1. MgAlGaHfO6 [R3]: LDA (VWN) theoretical minimum direct energy gap 4.580 eV
2. tetragonal InRh2Cr [I4/mmm]: PBEsol atomic volume 14.7 Å³/atom
3. tetragonal Pt4Fe5 [I4/mmm], ferromagnetic: PBEsol+SOC net spin moment 1.65 μ_B/atom
4. monoclinic Nb3TaGa4O16 [C2], uniaxial [001] strain of -3.6%, laterally clamped: PBEsol electron band mass 1.19 mₑ
5. trigonal TaMo2VTe8 [P3m1]: r2SCAN+rVV10 (remark: doubtful: the average over energy may be far from the value at the Fermi level itself, and can even change the other way) density of states N(E) averaged over approximately EF ± 0.4 eV 0.278 states/eV per atom
6. La2YIn3Te6 [C2/m]: HSE12s (remark: doubtful) electron band mass 0.53 mₑ
7. tetragonal VLaSrO4 [I4mm]: PBEsol formation enthalpy -2.97 eV atom⁻¹
8. rhombohedral VBiCl6 [R-3], uniaxial [0001] strain of +2%, laterally clamped: r2SCAN net spin moment 0.25 μ_B/atom